Relaxed structures from a DFT study of these cases:
- an O vacancy with added H near the interface of amorphous HfO2 on amorphous Al2O3
- an O vacancy near the interface of amorphous HfO2 on amorphous Al2O3

They can include metastable forms and reference structures, such as a clean host or a free molecule. Learned potentials proposed many of the starting structures, and made any amorphous part.

A periodic cell (Al52HHf40O157, net moment 1 μB), relaxed in r2SCAN:
250
Lattice="11 0 0 0 11 0 0 0 23.3476" pbc="T T T"
O 0.805 4.498 0.131
Hf 0.089 6.545 0.211
Hf 1.334 9.428 0.409
Hf 4.73 2.278 0.458
O 9.739 3.044 0.497
O 3.809 5.432 0.489
O 2.519 0.152 0.644
O 7.235 7.247 0.6
Hf 8.225 1.836 0.822
Hf 4.441 9.973 1.028
O 1.784 7.468 1.13
Hf 8.104 8.947 1.061
O 10.146 8.266 1.151
O 4.452 7.824 1.303
O 8.673 10.994 1.488
O 7.509 4.934 1.575
O 1.037 1.922 1.696
O 6.36 9.839 1.749
Hf 5.305 5.828 1.914
O 5.093 3.78 1.954
O 10.203 5.64 1.997
O 4.461 1.243 2.079
Hf 0.108 3.753 2.142
O 1.089 9.694 2.471
O 7.115 1.778 2.651
Hf 2.437 0.737 2.832
O 3.666 10.054 2.917
O 1.672 4.387 3.039
Hf 2.841 8.136 2.968
Hf 10.681 8.255 3.163
O 8.45 9.007 3.152
Hf 8.447 5.245 3.289
O 3.865 6.354 3.3
Hf 7.398 10.875 3.323
O 9.568 3.469 3.523
O 6.617 6.458 3.494
Hf 5.292 2.68 3.682
O 1.199 7.1 3.673
O 3.475 1.908 4.186
O 9.397 6.932 4.207
O 7.118 3.997 4.351
O 8.936 0.567 4.524
O 1.246 0.892 4.461
O 4.501 4.308 4.575
Hf 2.533 5.299 4.562
Hf 7.428 7.943 4.727
O 6.363 9.788 4.717
O 3.104 8.504 4.973
O 10.755 9.158 4.961
Hf 8.38 2.527 5.061
O 6.414 1.637 5.218
Hf 10.746 0.109 5.477
O 1.877 3.603 5.591
Hf 5.654 5.603 5.664
O 5.685 7.635 5.808
O 7.676 6.125 5.858
Hf 4.55 9.328 5.929
O 1.221 6.107 6.042
O 4.116 0.315 6.102
Hf 2.58 1.705 6.109
Hf 10.407 7.196 6.114
O 10.263 2.116 6.224
O 9.966 5.082 6.159
O 8.567 8.626 6.217
O 3.741 5.922 6.444
O 1.377 0.061 6.85
O 8.071 3.185 6.942
O 4.284 2.853 7.026
Hf 0.574 4.159 7.009
Hf 5.616 1.275 7.184
O 0.805 8.252 7.318
O 9.854 10.668 7.405
O 6.198 5.005 7.541
Hf 8.339 5.116 7.529
O 7.682 0.857 7.579
Hf 2.465 7.024 7.589
Hf 7.865 9.87 7.552
O 5.825 10.146 7.657
O 3.633 8.746 7.781
O 1.556 2.468 7.87
O 9.507 6.906 7.898
Hf 9.378 1.855 8.117
Hf 0.573 9.981 8.348
O 1.453 5.378 8.377
O 10.021 3.85 8.503
Hf 4.825 4.03 8.644
O 3.829 0.833 8.704
O 5.958 2.383 8.96
O 4.108 5.891 9.33
O 8.35 9.282 9.337
O 10.95 0.867 9.403
Hf 4.24 9.941 9.359
Hf 2.176 1.66 9.623
O 8.279 5.466 9.611
O 3.118 3.518 9.728
O 2.068 10.381 9.73
O 2.205 7.359 9.866
Hf 9.374 7.367 9.864
O 10.939 8.691 9.901
O 5.737 8.458 9.967
O 8.827 2.237 10.082
Hf 2.157 5.263 10.242
O 5.81 10.958 10.394
O 0.675 3.945 10.65
Hf 9.49 4.133 10.61
Hf 5.552 1.891 10.909
O 5.561 3.963 10.882
Hf 4.478 7.175 10.852
Hf 7.193 9.624 11.019
O 10.335 6.127 11.145
O 3.604 9.004 11.194
Hf 10.166 0.931 11.314
O 3.675 1.507 11.322
Hf 1.495 8.926 11.282
O 8.19 7.843 11.379
O 1.23 1.562 11.652
O 8.27 0.222 11.779
O 3.087 5.997 11.957
O 10.955 10.146 12.036
O 6.006 6.52 12.103
O 10.094 2.78 12.231
Al 6.317 4.787 12.189
Al 0.801 3.306 12.301
O 8.09 4.584 12.356
O 6.465 1.898 12.734
Al 2.671 1.252 12.789
O 1.062 7.553 12.806
Al 10.633 6.436 12.878
Al 7.435 7.377 12.919
O 6.794 9.119 12.97
O 0.533 4.902 13.211
O 2.111 10.419 13.159
Al 8.102 1.137 13.376
O 2.223 3.036 13.419
Al 2.596 6.689 13.551
O 9.853 0.67 13.702
O 9.05 6.896 13.712
O 4.153 0.636 13.751
Al 0.326 10.556 13.795
O 6.145 4.291 13.938
O 3.593 8.157 13.879
Al 7.937 4.177 14.126
Al 5.633 1.394 14.239
Al 3.578 9.931 14.175
O 4.18 5.782 14.33
O 8.548 2.593 14.425
O 7.017 0.326 14.598
Al 1.554 4.268 14.686
O 6.683 7.283 14.677
Al 6.827 9.548 14.693
O 0.948 1.129 14.834
Al 10.265 2.036 14.913
Al 4.869 7.353 14.891
Al 4.594 4.21 14.959
O 1.809 6.077 15.062
O 10.896 9.566 15.208
O 5.16 9.453 15.291
O 10.984 3.667 15.412
O 5.17 2.556 15.513
O 8.394 5.091 15.636
Al 8.37 7.153 15.555
O 8.269 9.065 15.612
O 2.99 10.428 15.778
O 2.952 3.919 15.892
Al 2.011 0.78 16.132
O 10.07 6.938 16.197
O 9.756 1.132 16.354
Al 10.36 5.106 16.398
Al 9.321 10.331 16.37
Al 0.112 8.349 16.492
O 4.369 7.125 16.588
Al 2.413 6.227 16.808
Al 4.392 10.125 16.953
H 5.864 4.883 17.076
Al 5.543 2.231 17.243
O 1.679 7.866 17.19
O 7.242 2.882 17.327
Al 7.724 4.798 17.347
O 0.858 5.383 17.316
O 7.459 6.864 17.324
O 5.317 0.551 17.523
O 2.534 1.659 17.483
Al 8.536 1.657 17.508
O 8.001 10.973 17.541
O 10.391 9.623 17.622
Al 2.639 3.49 17.695
Al 5.734 7.459 17.675
O 9.578 4.398 17.855
O 5.58 9.162 17.916
O 3.267 5.262 18.135
O 2.96 10.075 18.166
O 4.478 3.155 18.371
Al 4.979 4.947 18.586
Al 6.812 10.254 18.614
Al 2.157 8.628 18.701
O 1.24 3.499 18.879
Al 0.247 5.011 19.008
O 9.156 2.028 19.086
O 7.665 5.079 19.128
O 5.506 6.569 19.146
Al 2.78 0.481 19.234
Al 10.757 10.347 19.216
Al 8.056 6.949 19.251
O 0.936 0.632 19.411
O 9.784 6.86 19.436
O 7.684 8.842 19.388
Al 8.864 3.797 19.577
O 0.741 8.976 19.696
O 1.169 6.246 19.915
O 3.162 7.882 19.887
O 6.775 0.386 20.079
O 2.818 1.969 20.188
Al 1.054 2.29 20.154
O 5.38 4.428 20.302
Al 4.02 3.184 20.419
Al 0.038 7.52 20.434
O 9.557 10.78 20.401
Al 8.335 1.236 20.527
O 10.346 4.181 20.484
O 3.854 10.62 20.486
Al 2.756 6.266 20.716
O 7.902 2.997 20.858
Al 5.845 6.099 20.999
O 7.37 7.017 20.989
O 2.999 4.482 21.101
Al 4.066 8.847 21.109
Al 7.35 8.763 21.142
Al 5.343 0.275 21.27
O 5.144 2.208 21.38
O 5.744 9.371 21.473
Al 6.457 3.454 21.654
O 4.408 6.936 21.676
O 0.553 2.384 21.873
O 0.05 8.021 22.13
Al 9.671 10.633 22.167
O 8.576 1.007 22.315
Al 10.441 3.842 22.334
O 6.509 5.078 22.366
O 2.001 6.329 22.358
O 8.462 9.338 22.408
O 9.492 5.472 22.688
O 3.155 8.93 22.687
Al 2.544 4.549 22.88
O 0.224 10.956 22.918
O 5.133 0.372 23.041
O 2.873 2.774 23.204
Al 1.386 1.501 23.31
O 6.661 2.692 23.299
Al 7.846 5.699 23.344
Al 3.354 7.135 23.324

A periodic cell (Al52HHf40O157, net moment 1 μB), relaxed in r2SCAN:
250
Lattice="11 0 0 0 11 0 0 0 23.3476" pbc="T T T"
Al 7.806 5.74 0.019
Al 3.302 7.176 0.043
O 0.769 4.518 0.174
Hf 0.057 6.557 0.261
Hf 1.188 9.509 0.341
O 2.428 0.175 0.547
Hf 4.719 2.302 0.457
O 9.687 3.082 0.531
O 3.76 5.468 0.549
O 7.128 7.258 0.661
Hf 8.187 1.844 0.812
Hf 4.517 9.998 0.985
Hf 8.073 8.955 1.081
O 1.75 7.615 1.184
O 10.052 8.232 1.154
O 4.429 7.841 1.338
O 8.611 10.985 1.469
O 7.501 4.974 1.615
O 1.009 1.949 1.698
O 6.324 9.837 1.801
Hf 5.377 5.83 1.852
O 4.42 1.153 2.022
O 5.08 3.767 1.964
O 10.198 5.646 2.028
Hf 0.083 3.777 2.167
O 0.877 9.876 2.355
O 7.072 1.768 2.615
O 3.442 9.938 2.673
Hf 2.358 0.727 2.768
O 1.659 4.422 3.049
Hf 2.898 7.998 3.081
Hf 10.665 8.353 3.147
O 8.446 9.04 3.167
O 3.914 6.285 3.326
Hf 8.445 5.263 3.361
Hf 7.387 10.897 3.373
O 9.555 3.479 3.548
O 6.594 6.457 3.507
Hf 5.298 2.632 3.665
O 1.174 7.195 3.707
O 3.487 1.832 4.143
O 9.425 6.971 4.182
O 7.09 3.959 4.352
O 8.973 0.554 4.486
O 1.265 0.858 4.451
O 4.516 4.227 4.609
Hf 2.618 5.158 4.609
Hf 7.466 7.935 4.731
O 6.353 9.745 4.718
O 3.209 8.504 4.976
O 10.77 9.161 4.982
O 6.459 1.541 5.14
Hf 8.396 2.502 5.056
Hf 10.772 0.106 5.488
O 1.908 3.51 5.563
Hf 5.723 5.554 5.627
O 7.76 6.039 5.737
O 5.769 7.582 5.876
O 1.33 6.051 6.036
Hf 4.642 9.274 6.02
O 4.175 0.251 6.072
Hf 2.634 1.627 6.101
O 10.056 5.08 6.112
Hf 10.534 7.179 6.076
O 10.292 2.083 6.183
O 8.58 8.603 6.223
O 3.82 5.853 6.467
O 1.422 0.018 6.832
O 8.104 3.169 6.911
O 4.343 2.803 6.975
Hf 0.635 4.125 6.999
Hf 5.657 1.226 7.167
O 0.917 8.209 7.307
O 9.907 10.618 7.415
O 7.736 0.814 7.483
O 6.287 5.008 7.509
Hf 8.428 5.107 7.479
Hf 2.555 6.957 7.644
Hf 7.926 9.826 7.583
O 5.884 10.113 7.678
O 1.602 2.431 7.832
O 3.7 8.699 7.837
O 9.6 6.917 7.852
Hf 9.426 1.79 8.081
O 10.076 3.802 8.41
O 1.488 5.338 8.386
Hf 0.654 9.934 8.359
Hf 4.88 4.026 8.587
O 3.861 0.787 8.657
O 6 2.344 8.893
O 4.121 5.898 9.274
O 0 0.82 9.368
O 8.393 9.228 9.371
Hf 4.279 9.929 9.413
O 8.378 5.473 9.536
Hf 2.213 1.66 9.608
O 3.195 3.514 9.669
O 2.124 10.341 9.75
O 2.231 7.32 9.895
Hf 9.436 7.322 9.86
O 10.991 8.68 9.913
O 8.856 2.176 9.986
O 5.791 8.457 9.996
Hf 2.188 5.232 10.263
O 5.863 10.944 10.407
Hf 9.616 4.04 10.502
O 0.802 3.781 10.559
O 5.656 3.986 10.729
Hf 4.535 7.135 10.837
Hf 5.606 1.892 10.851
O 10.542 6.043 11.001
Hf 7.248 9.596 11.061
O 3.725 1.51 11.243
O 3.637 8.951 11.23
Hf 10.2 0.831 11.289
Hf 1.518 8.882 11.341
O 8.395 7.864 11.501
O 1.294 1.441 11.585
O 8.257 0.252 11.758
Al 6.595 4.779 11.934
O 8.316 4.455 12.025
O 3.184 5.958 11.962
O 6.16 6.502 11.97
O 10.175 2.685 12.102
O 10.981 10.104 12.102
Al 0.879 3.168 12.232
Al 2.745 1.199 12.722
O 6.472 2.026 12.68
Al 10.729 6.258 12.768
O 1.099 7.439 12.818
Al 7.48 7.325 12.963
O 6.832 9.085 12.996
O 0.625 4.761 13.115
O 2.112 10.458 13.227
Al 8.121 1.301 13.32
O 2.242 2.898 13.376
O 4.255 0.604 13.623
O 9.053 6.328 13.598
Al 2.709 6.608 13.586
O 9.822 0.721 13.678
O 6.581 4.535 13.709
Al 0.324 10.652 13.883
Al 8.358 4.525 13.983
O 3.511 8.19 13.991
Al 5.629 1.498 14.174
O 8.617 2.792 14.281
O 4.344 5.86 14.325
Al 3.565 10.003 14.255
O 7.023 0.439 14.536
Al 1.499 4.1 14.696
O 6.733 7.273 14.707
Al 6.817 9.669 14.677
O 0.843 1.188 14.916
Al 10.206 2.107 14.918
Al 5.311 4.536 14.865
Al 4.879 7.488 14.975
O 1.971 5.84 15.059
O 10.797 9.607 15.213
O 5.154 9.465 15.292
O 5.189 2.766 15.369
O 10.81 3.803 15.366
O 8.194 9.125 15.655
O 3.075 10.829 15.769
O 8.378 5.178 15.857
Al 8.198 7.227 15.86
Al 2.178 1.351 16.048
O 2.405 3.199 15.989
O 9.597 1.211 16.313
H 5.842 5.025 16.316
O 9.963 7.046 16.26
Al 9.277 10.405 16.371
Al 10.248 5.16 16.508
Al 0.038 8.436 16.521
O 4.279 7.233 16.641
Al 2.36 6.274 16.794
Al 4.307 10.302 16.998
Al 5.467 2.366 17.172
O 1.626 7.926 17.158
O 7.166 2.949 17.303
Al 7.321 4.844 17.337
O 0.82 5.485 17.327
O 5.328 0.683 17.389
O 7.253 7.009 17.437
Al 8.427 1.703 17.509
O 7.955 0.003 17.578
O 10.325 9.698 17.639
O 2.534 1.554 17.75
Al 2.587 3.402 17.775
Al 5.542 7.575 17.825
O 3.274 5.166 17.899
O 5.465 9.292 17.978
O 9.774 4.397 18.053
O 2.932 10.079 18.202
O 4.42 3.14 18.455
Al 4.937 4.958 18.615
Al 6.77 10.296 18.64
Al 2.097 8.665 18.699
O 1.286 3.542 18.99
Al 0.258 4.995 19.007
O 9.056 2.066 19.082
O 7.702 5.161 19.088
Al 10.681 10.402 19.23
Al 2.675 0.516 19.264
O 5.294 6.624 19.261
Al 7.981 6.994 19.3
O 7.545 8.872 19.444
O 0.836 0.677 19.534
Al 8.876 3.861 19.563
O 9.675 7.049 19.561
O 0.686 9.033 19.699
O 1.094 6.276 19.966
O 3.047 7.926 19.958
O 6.679 0.439 20.085
Al 1.007 2.328 20.241
O 2.754 1.962 20.353
O 5.344 4.457 20.361
O 9.43 10.802 20.382
Al 8.242 1.304 20.512
Al 3.96 3.198 20.454
Al -0.001 7.599 20.479
O 3.787 10.642 20.532
O 10.338 4.169 20.569
Al 2.669 6.324 20.797
O 7.861 3.082 20.863
O 7.259 7.023 21.035
O 2.966 4.543 21.14
Al 5.724 6.133 21.063
Al 7.244 8.769 21.183
Al 3.976 8.897 21.157
Al 5.28 0.319 21.27
O 5.094 2.253 21.444
O 5.657 9.393 21.567
Al 6.414 3.514 21.669
O 4.309 6.992 21.755
O 0.508 2.406 21.956
Al 9.537 10.656 22.132
O 0.098 8.113 22.194
O 8.467 1.036 22.3
Al 10.399 3.866 22.373
O 1.935 6.358 22.445
O 8.386 9.329 22.425
O 6.409 5.125 22.46
O 9.46 5.546 22.728
O 3.111 8.985 22.792
Al 2.515 4.58 22.927
O 0.072 10.96 22.896
O 5.175 0.408 23.05
Al 1.379 1.567 23.31
O 6.644 2.748 23.317
O 2.855 2.82 23.251

A periodic cell (Al52HHf40O157, net moment 1 μB), relaxed in r2SCAN:
250
Lattice="11 0 0 0 11 0 0 0 23.3476" pbc="T T T"
Al 7.801 5.747 0.019
Al 3.313 7.175 0.032
O 0.766 4.527 0.163
Hf 0.057 6.567 0.266
Hf 1.202 9.515 0.344
O 2.43 0.182 0.539
Hf 4.703 2.307 0.463
O 9.685 3.088 0.518
O 3.766 5.465 0.535
O 7.123 7.262 0.663
Hf 8.184 1.851 0.821
Hf 4.518 10.001 0.984
Hf 8.067 8.959 1.092
O 1.753 7.621 1.176
O 10.048 8.236 1.158
O 4.43 7.84 1.335
O 8.607 10.991 1.479
O 7.492 4.974 1.61
O 1.001 1.952 1.686
O 6.318 9.842 1.808
Hf 5.369 5.833 1.859
O 4.414 1.156 2.026
O 5.07 3.769 1.966
O 10.194 5.647 2.022
Hf 0.079 3.78 2.164
O 0.874 9.881 2.35
O 7.064 1.772 2.617
O 3.433 9.94 2.664
Hf 2.35 0.733 2.766
O 1.652 4.426 3.047
Hf 2.892 8.001 3.08
Hf 10.655 8.364 3.154
O 8.439 9.044 3.174
O 3.904 6.285 3.323
Hf 8.438 5.265 3.357
Hf 7.378 10.903 3.386
O 9.548 3.48 3.539
O 6.591 6.46 3.505
Hf 5.29 2.634 3.669
O 1.164 7.203 3.7
O 3.477 1.839 4.141
O 9.418 6.971 4.179
O 1.257 0.86 4.446
O 7.086 3.963 4.35
O 8.968 0.559 4.487
O 4.51 4.231 4.611
Hf 2.61 5.156 4.614
Hf 7.458 7.935 4.736
O 6.351 9.746 4.731
O 3.203 8.509 4.972
O 10.763 9.167 4.986
O 6.454 1.54 5.134
Hf 8.39 2.506 5.056
Hf 10.766 0.114 5.491
O 1.899 3.51 5.562
Hf 5.716 5.554 5.637
O 7.75 6.042 5.742
O 5.758 7.581 5.875
O 1.321 6.051 6.038
Hf 4.629 9.273 6.03
O 4.17 0.25 6.059
Hf 2.631 1.629 6.107
O 10.045 5.078 6.11
Hf 10.522 7.177 6.08
O 10.283 2.089 6.183
O 8.577 8.597 6.226
O 3.81 5.854 6.471
O 1.413 0.021 6.831
O 8.09 3.169 6.911
O 4.336 2.804 6.972
Hf 0.625 4.122 7.001
Hf 5.644 1.224 7.172
O 0.907 8.205 7.309
O 9.896 10.619 7.414
O 7.723 0.813 7.479
O 6.277 5.008 7.516
Hf 8.419 5.105 7.484
Hf 7.915 9.826 7.58
Hf 2.544 6.952 7.654
O 5.872 10.112 7.682
O 1.596 2.435 7.829
O 3.686 8.698 7.845
O 9.594 6.911 7.855
Hf 9.411 1.79 8.082
O 10.062 3.802 8.41
O 1.481 5.33 8.392
Hf 0.645 9.931 8.357
O 3.836 0.778 8.63
Hf 4.868 4.029 8.595
O 5.972 2.332 8.901
O 4.1 5.901 9.279
O 10.993 0.821 9.359
O 8.373 9.221 9.365
Hf 4.271 9.937 9.424
O 8.367 5.473 9.538
Hf 2.202 1.654 9.606
O 3.183 3.514 9.683
O 2.111 10.335 9.75
O 2.201 7.314 9.901
Hf 9.421 7.321 9.864
O 10.971 8.69 9.914
O 8.836 2.173 9.979
O 5.772 8.463 9.999
Hf 2.167 5.23 10.277
O 5.858 10.96 10.411
Hf 9.592 4.032 10.506
O 0.778 3.779 10.562
O 5.675 4.005 10.697
Hf 4.525 7.135 10.844
Hf 5.587 1.912 10.868
O 10.534 6.047 11.002
Hf 7.236 9.6 11.065
O 3.704 1.481 11.217
O 3.621 8.948 11.234
Hf 10.208 0.808 11.282
Hf 1.508 8.87 11.338
O 8.376 7.862 11.498
O 1.286 1.433 11.579
O 8.291 0.213 11.764
Al 6.581 4.779 11.944
O 8.301 4.456 12.037
O 3.171 5.971 11.978
O 6.143 6.505 11.977
O 10.146 2.663 12.093
O 10.996 10.099 12.116
Al 0.845 3.154 12.231
O 6.552 2.013 12.64
Al 2.754 1.194 12.719
Al 10.714 6.26 12.77
O 1.09 7.439 12.834
Al 7.47 7.325 12.969
O 6.816 9.083 12.998
O 0.605 4.756 13.114
Al 8.149 1.297 13.321
O 2.124 10.468 13.258
O 2.174 2.863 13.394
O 4.292 0.583 13.58
O 9.042 6.34 13.59
Al 2.691 6.622 13.608
O 9.84 0.72 13.698
O 6.554 4.58 13.742
Al 0.344 10.657 13.897
Al 8.317 4.523 13.99
O 3.531 8.184 14.019
Al 5.637 1.533 14.131
O 8.629 2.796 14.295
Al 4.949 4.217 14.335
Al 3.597 10.009 14.264
O 4.313 5.833 14.381
O 7.025 0.451 14.525
Al 1.489 4.091 14.685
O 6.734 7.283 14.722
Al 6.815 9.685 14.675
Al 10.214 2.102 14.934
O 0.847 1.179 14.956
Al 4.895 7.434 14.991
O 1.925 5.843 15.077
O 10.81 9.608 15.22
O 5.166 9.481 15.325
O 5.278 2.733 15.45
O 10.82 3.798 15.381
O 8.201 9.144 15.649
O 8.373 5.189 15.811
O 3.141 10.882 15.771
Al 8.201 7.247 15.855
Al 2.205 1.371 16.044
O 2.416 3.225 15.992
O 9.976 7.049 16.218
O 9.627 1.209 16.339
Al 10.256 5.184 16.446
Al 9.294 10.403 16.375
Al 0.05 8.433 16.512
O 4.33 7.201 16.661
Al 2.32 6.25 16.812
Al 4.352 10.301 17
Al 5.534 2.341 17.203
H 5.91 4.946 17.198
O 1.636 7.913 17.155
O 7.236 2.924 17.4
Al 7.666 4.747 17.42
O 0.753 5.493 17.361
O 5.384 0.658 17.518
O 7.346 7.05 17.472
O 8.001 0.003 17.619
Al 8.5 1.687 17.571
O 10.336 9.678 17.643
O 2.552 1.57 17.749
Al 2.568 3.404 17.788
Al 5.61 7.573 17.804
O 3.223 5.172 17.947
O 9.576 4.434 17.966
O 5.485 9.277 17.995
O 2.949 10.077 18.183
O 4.46 3.171 18.422
Al 4.917 4.97 18.573
Al 6.755 10.333 18.64
Al 2.117 8.663 18.689
O 1.182 3.534 18.949
Al 0.19 5.04 19.035
O 9.13 2.077 19.144
Al 2.7 0.513 19.244
O 7.636 5.155 19.175
O 5.335 6.597 19.215
Al 10.693 10.383 19.233
Al 7.995 7.021 19.307
O 0.862 0.648 19.525
O 9.709 6.974 19.535
O 7.571 8.902 19.458
Al 8.831 3.858 19.634
O 0.698 9.013 19.692
O 3.07 7.927 19.945
O 1.111 6.276 19.97
O 6.701 0.445 20.117
Al 1.005 2.305 20.206
O 2.759 1.993 20.298
O 5.342 4.456 20.331
Al 3.97 3.215 20.444
O 9.459 10.79 20.401
Al 8.269 1.284 20.541
Al 0.009 7.588 20.478
O 3.792 10.655 20.528
O 10.294 4.248 20.558
Al 2.688 6.327 20.79
O 7.85 3.05 20.894
Al 5.749 6.129 21.029
O 7.268 7.049 21.036
O 2.966 4.545 21.131
Al 3.985 8.903 21.15
Al 7.245 8.794 21.188
Al 5.284 0.327 21.278
O 5.08 2.259 21.446
O 5.656 9.406 21.574
Al 6.401 3.509 21.679
O 4.327 6.986 21.734
O 0.493 2.427 21.916
O 0.086 8.12 22.189
Al 9.554 10.645 22.151
O 8.487 1.028 22.32
Al 10.395 3.887 22.368
O 6.425 5.126 22.433
O 1.943 6.368 22.437
O 8.387 9.334 22.439
O 9.457 5.559 22.731
O 3.119 8.985 22.784
Al 2.512 4.584 22.916
O 0.091 10.979 22.897
O 5.173 0.416 23.054
O 2.84 2.819 23.237
Al 1.358 1.567 23.294
O 6.632 2.745 23.323
